Calculated properties

1. alpha-Al2O3 [R-3c, No. 167], Cl–Zr defect pair (ClO–ZrAl), most favourable atomic arrangement for each defect charge: DFT-r2SCAN (remark: the spin is unsure; not checked against measurements) (0/+) defect level above the top of the valence band 5.83 eV, pressure coefficient of the (+1/0) transition level relative to the valence band maximum 12 meV/GPa, d(EC − ET)/dp, +1/0 level 37 meV/GPa
2. monoclinic HfO2, In–vacancy defect pair (InHf–VO), most favourable atomic arrangement for each defect charge: DD-r2SCAN (remark: not checked against measurements) (−/+) defect level above the top of the valence band 4.02 eV, pressure coefficient of the (+1/-1) transition level relative to the valence band maximum 0 meV/GPa, d(EC − ET)/dp, +1/-1 level 8 meV/GPa
3. HfZrO4 [Pc, No. 7], Al–W defect pair (AlZr–WHf), ordered alloy, ground-state structure in each charge state: DD-r2SCAN (remark: its two charges lie on unlike sites or axes; not checked against measurements) (−/0) defect level above the top of the valence band 4.07 eV, pressure coefficient of the (0/-1) transition level relative to the valence band maximum 23 meV/GPa, d(EC − ET)/dp, 0/-1 level -9 meV/GPa
4. Ge4SeS3 [P-1, No. 2], Ti substitutional on Ge (TiGe), chemically ordered alloy, 2i site, 3 S neighbors, mean bond length 2.44 Å: G0W0@r2SCAN + r2SCAN+rVV10 relaxation energies (remark: less sure for a partly filled d or f shell; a charge may not be stable; not converged with the cell's size; not checked against measurements) (+/2+) defect level above the top of the valence band 0.18 eV